crystal, symmetry, functional, result
ZnAlSbTe, R3m, PET-OMAD-S (machine-learned potential), lowest optical phonon frequency at Γ (imaginary shown as negative) 47.22 cm^-1
PdSeI₂, P1̄, PBEsol, lowest optical phonon frequency at Γ (imaginary shown as negative) 46.95 cm^-1
Al2MoO6, P42/mnm, PBEsol, lowest optical phonon frequency at Γ (imaginary shown as negative) 95.98 cm^-1
ZrPdIn2, P4/mmm, PBEsol, lowest optical phonon frequency at Γ (imaginary shown as negative) 102.3 cm^-1
SrLa₂Cu₆, P6/mmm, PBEsol, lowest optical phonon frequency at Γ (imaginary shown as negative) 83.42 cm^-1
YMn₂Ga₄, I4/mmm, PET-OMat-S (machine-learned potential), lowest optical phonon frequency at Γ (imaginary shown as negative) 104.3 cm^-1
PdGa₃, Cmcm, PET-MAD-S 1.6 (machine-learned potential), lowest optical phonon frequency at Γ (imaginary shown as negative) 63.97 cm^-1
Fe₅PtPd₃Ni, P4mm, EAM (force field), lowest optical phonon frequency at Γ (imaginary shown as negative) 49.33 cm^-1
Zr₃RhPd₂Al₃, P6̄2m, PBEsol, lowest optical phonon frequency at Γ (imaginary shown as negative) 108.5 cm^-1
ordered InP₀.₂₅Sb₀.₇₅, R3m, PET-OMAD-S (machine-learned potential), lowest optical phonon frequency at Γ (imaginary shown as negative) 29.85 cm^-1
Co₂NiCu₃, P3m1, SevenNet-0 (machine-learned potential), lowest optical phonon frequency at Γ (imaginary shown as negative) 43.28 cm^-1
Y₄HfN₅, I4/m, PET-OMAD-S (machine-learned potential), lowest optical phonon frequency at Γ (imaginary shown as negative) 77.34 cm^-1
RbKCaH₄, I4mm, PBEsol, lowest optical phonon frequency at Γ (imaginary shown as negative) 65.74 cm^-1; direction-averaged optical dielectric constant 3.072; long-wavelength index of refraction (isotropic average) 1.753; linear birefringence (e-ray index minus o-ray index) -0.014
Ba₂InTe₄, P2₁/m, PET-OMat-S (machine-learned potential), lowest optical phonon frequency at Γ (imaginary shown as negative) 35.00 cm^-1
TiCuAl, P6̄m2, PET-OMat-S (machine-learned potential), lowest optical phonon frequency at Γ (imaginary shown as negative) 95.31 cm^-1
TlAsTe2, R3m, PET-OMat-S (machine-learned potential), lowest optical phonon frequency at Γ (imaginary shown as negative) 40.38 cm^-1
La2CoRhO6, R-3, PET-OMat-S (machine-learned potential), lowest optical phonon frequency at Γ (imaginary shown as negative) 61.57 cm^-1
Pt₅Ag, Cmmm, PET-OMAD-S (machine-learned potential), lowest optical phonon frequency at Γ (imaginary shown as negative) 94.67 cm^-1
Mg₂YAu, Cmcm, PBEsol, lowest optical phonon frequency at Γ (imaginary shown as negative) 61.57 cm^-1
MgMn2F6, R-3, PBEsol, lowest optical phonon frequency at Γ (imaginary shown as negative) 116.2 cm^-1
Zr3NiCu2Al3, P-62m, PBEsol, lowest optical phonon frequency at Γ (imaginary shown as negative) 134.2 cm^-1
LaAuCu₂, R3m, MACE-MPA-0 (machine-learned potential), lowest optical phonon frequency at Γ (imaginary shown as negative) 72.89 cm^-1
CsLiCdTe2, I-4m2, PBEsol, lowest optical phonon frequency at Γ (imaginary shown as negative) 48.48 cm^-1
W₈Ru, I4/mmm, PBEsol, lowest optical phonon frequency at Γ (imaginary shown as negative) 101.1 cm^-1